Compound & Symmetry & System & Method & E_strain [meV per atom] & Shear stress [GPa] \\
\hline
TiHf2O6 & C222 & +1.2% shear strain between [100] and [010] & DFT-PBE & 0.152 & 0.178 \\